First-principles data

[r2SCAN on HSE06 geometries] 4H-SiC, vacancy–magnesium complex (v_C–Mg_Si), 4H polytype, charge +1, spin 1/2, on the hexagonal site of Si and the quasi-cubic site of C, about C1 symmetry, nucleus: Si with 4 C at 1.85 to 1.89 Å, 1.85 Å from the atom with the most spin, mean of 2 alike (remark: the isotropic part lacks core polarization): A_iso(²⁹Si) = 24.2 MHz, ²⁹Si anisotropic hyperfine parameter b (with A∥ = a + 2b) = -1.10 MHz
[DFT-PBEsol] Si-doped Σ13 (510)[001] symmetric tilt grain boundary of bcc Mo, solute concentration per unit boundary area: 1.32 nm⁻² (remark: the same calculation in r2SCAN missed its lab check): E_seg at the most stable site (reference: most stable site in bulk Mo, negative = bound) = -0.88 eV
[PBEsol on r2SCAN+rVV10 geometries] polar o-phase (Pca21) Hf0.5Zr0.5O2 (001) film with 6 layers of metal ions and vacuum on both sides, P ∥ c, alternating Hf/Zr planes, 2 H2O(ads) per face and 1 H⁺ moved (P+ face → P− face) per 26 Å² (remark: not checked against measurements): E_surf (mean of both faces, relative to the crystal and free H2O at 0 K) = -0.29 J m-2, formation energy relative to monoclinic P21/c bulk and gas-phase H2O at 0 K = -25.0 meV per cation, E(parent bulk) − E(monoclinic P21/c bulk) = 55.8 meV per cation
[DFT-r2SCAN] O vacancy near the interface of SiO2 on 4H-SiC, polar (0001)/(000-1) faces, 0.9 Å into the amorphous SiO2 from interface 1, the Si face, (0001), of 4H-SiC against SiO2, total charge 0, reaction: Si-Si + H2 → Si-H + H-Si (remark: one path at one site in one model; may include a change elsewhere in the stack; only H's modes are counted; not checked against measurements): zero-point energy correction to the forward activation energy, with hydrogen = -0.027 eV, ΔE_ZPE‡ (forward, D) = -0.019 eV, zero-point shift of the backward barrier, protium = -0.099 eV, ΔE_ZPE,rev (D) = -0.070 eV, ZPE correction to the reaction energy (H) = 0.072 eV, ΔE_ZPE (reaction, D) = 0.051 eV